Simulation summary

[MACE-MPA-0 (machine-learned potential)] NbW2Mo8 (C2/m): atomic volume = 16.0 Å³/atom
[r²SCAN+rVV10] C24H15F6O8NS8 (P-1): atomic volume = 10.3 Å³/atom